monoclinic (P21/c) HfO2 with Y on 12.5% and Ti on 6.25% of cation sites and compensating vacancies on 3.12% of O sites, 0 GPa, Hf26Y4Ti2O62 quasirandom supercell, single configuration by DFT (r2SCAN) -> mean strain-clamped static permittivity, electronic plus ionic 18.8, smallest principal component of the clamped static dielectric tensor 15.1, middle eigenvalue of the static dielectric tensor at fixed strain 19.2, largest principal static relative permittivity ε^S 22.0
Sn-alloyed anatase TiO2 with 2 Sn on the Ti sublattice per 8 formula units, one unstressed quasirandom C2/m supercell, prototype anatase axes ordered a ≤ b, constant-strain values for one domain at 0 K by r2SCAN+rVV10 with PBEsol's Born charges and ε∞ (remark: this method missed its lab check) -> isotropic average of the static dielectric tensor 38.9, a-axis static dielectric constant 53.9, static dielectric tensor component εbb 42.5, c-axis static κ 20.2
tetragonal (P42/nmc) HfO2 with La on 6.25% of the cation sites, Ce on 3.12% of the cation sites and compensating vacancies on 1.56% of the O sites, stress-free, one quasi-random Hf29La2CeO63 cell by r2SCAN+rVV10 (remark: this method missed its lab check; the tetragonal cell is distorted, and is tetragonal only on average) -> mean strain-clamped static permittivity, electronic plus ionic 28.9, smallest principal component of the clamped static dielectric tensor 25.0, middle eigenvalue of the static dielectric tensor at fixed strain 26.8, largest principal static relative permittivity ε^S 35.1
t-ZrO2 (space group P42/nmc) with 6.25% Si placed in adjacent cation planes in turn, the planes perpendicular to c of the polar phase, relaxed lattice, Zr30Si2O64 simulation cell by DFT (r2SCAN) (remark: the same calculation in r2SCAN+rVV10 missed its lab check) -> mean strain-clamped static permittivity, electronic plus ionic 44.1, smallest principal component of the clamped static dielectric tensor 20.4, middle eigenvalue of the static dielectric tensor at fixed strain 48.3, largest principal static relative permittivity ε^S 63.7